First-principles data

## gallium(II) telluride [No. 186]
MACE-MPA-0 (machine-learned potential) results
remark: doubtful: it includes the strain energy of another functional's geometry
energy of formation: -0.39 eV per atom
measured: GaTe (C2/m): formation enthalpy -78.8 kJ/mol (298 K, calorimetry)

## NbPb2ScO6 [No. 25]
MACE-MPA-0 (machine-learned potential) results
energy of formation: -2.40 eV per atom

## Sn2ZnTe3 [P-3m1]
DFT (PBEsol) results
energy of formation: -0.23 eV per atom

## Al2In6N7P [No. 8]
PET-OMat-S (machine-learned potential) results
energy of formation: -0.18 eV per atom

## In2GeSnO7 [No. 8]
DFT (LDA) results
energy of formation: -1.81 eV per atom

## ordered Hf0.25Zr0.75O2 [No. 111]
DFT (r2SCAN) results
remark: doubtful: it includes the strain energy of another functional's geometry
energy of formation: -3.80 eV per atom

## MoTaS2Te2 [No. 187]
SCAN results
remark: doubtful: it includes the strain energy of another functional's geometry
energy of formation: -0.53 eV per atom

## CdZnTe2 [R3m]
DFT (PBEsol) results
energy of formation: -0.37 eV per atom

## ordered AlAs0.25Sb0.5P0.25 [No. 6]
DFT (r2SCAN) results
energy of formation: -0.40 eV per atom

## Sr2HfZrO6 [Pmna]
DFT (PBE) results
remark: doubtful: it includes the strain energy of another functional's geometry
energy of formation: -3.51 eV per atom

## NbTa2AsO10 [No. 6]
DFT (PBE) results
energy of formation: -2.25 eV per atom

## BiTaC2 [P3m1]
PBE+D3(BJ) results
energy of formation: 0.76 eV per atom

## Sc3InO6 [No. 8]
MACE-MPA-0 (machine-learned potential) results
energy of formation: -3.14 eV per atom

## CuPt-ordered GaP0.5As0.5
SevenNet-l3i5 (machine-learned potential) results
energy of formation: -0.38 eV per atom

## CoPd2Au2Cu [Pm]
DFT (PBEsol) results
remark: doubtful: it includes the strain energy of another functional's geometry
energy of formation: 0.11 eV per atom

## GaB3P4 [No. 38], Ima2 order
DFT (PBE) results
remark: doubtful: it includes the strain energy of another functional's geometry
energy of formation: -0.17 eV per atom

## VYSr3O6 [No. 15]
PBE+U results
energy of formation: -3.21 eV per atom

## NbBiCa2O6 [No. 87]
TPSS results
remark: doubtful: it includes the strain energy of another functional's geometry
energy of formation: -2.42 eV per atom

## Ni12NdEuP7 [No. 174]
PBE+U results
energy of formation: -0.71 eV per atom

## ordered Sn0.1Si0.9 [No. 160]
DFT (r2SCAN) results
energy of formation: 0.07 eV per atom

## PdIrCoRuSi8 [No. 25]
DFT (PBEsol) results
energy of formation: -0.46 eV per atom

## MoCrN2 [No. 194]
PET-OMat-S (machine-learned potential) results
energy of formation: -0.50 eV per atom

## Nb2ZrN3 [No. 12]
DFT (PBEsol) results
energy of formation: -1.47 eV per atom

## HfSnS4 [P-4m2]
SevenNet-0 (machine-learned potential) results
energy of formation: -0.81 eV per atom

## PbHgMo4 [No. 12]
DFT (r2SCAN) results
remark: doubtful: it includes the strain energy of another functional's geometry
energy of formation: 0.45 eV per atom

## LuScF6 [No. 10]
DFT (PBEsol) results
energy of formation: -3.90 eV per atom

## PbZnTi4C2 [No. 187]
MS2 results
remark: doubtful: it includes the strain energy of another functional's geometry
energy of formation: -0.59 eV per atom

## NiYGe3 [No. 65]
PET-OMat-S (machine-learned potential) results
energy of formation: -0.58 eV per atom

## Ni3Pt2Fe3 [No. 99]
rSCAN results
remark: doubtful: it includes the strain energy of another functional's geometry
energy of formation: -0.19 eV per atom

## Bi3Ca2Ba3 [No. 115]
DFT (r2SCAN) results
remark: doubtful: it includes the strain energy of another functional's geometry
energy of formation: -0.77 eV per atom

## Pb2AsTaO6 [No. 38]
MACE-MPA-0 (machine-learned potential) results
energy of formation: -1.87 eV per atom

## Ni2PtTaSi4 [No. 6]
revTPSS results
remark: doubtful: it includes the strain energy of another functional's geometry
energy of formation: -0.41 eV per atom